First-principles data

HSE gives the point defect Os_Si in 4H-SiC (P63mc) (4H polytype, charge +1, spin 1/2, on the quasi-cubic site of Si, about Cs symmetry, nucleus: C with 3 Si at 1.90 to 1.91 Å and 1 Os at 1.98 Å, 1.98 Å from the atom with the most spin, mean of 3 alike) an isotropic ¹³C hyperfine coupling constant of -11.4 MHz, a b(¹³C) (where A∥ = a + 2b) of 3.75 MHz, a Voronoi spin population of the atom of 0.029 electrons, a Ns↑ − Ns↓ in the atom's PAW sphere of -0.001 electrons and a p-orbital spin population in the atom's PAW sphere of 0.007 electrons.
PBEsol on HSE06 geometries gives the N_C–O_C pair in cubic diamond (C) (charge 0, spin 1/2, about Cs symmetry, nucleus: C with 4 C at 1.53 to 1.55 Å, 2.33 Å from the atom with the most spin, mean of 2 alike) an isotropic ¹³C hyperfine coupling constant of 43.7 MHz, a b(¹³C) (where A∥ = a + 2b) of 4.07 MHz and a Voronoi spin population of the atom of 0.039 electrons.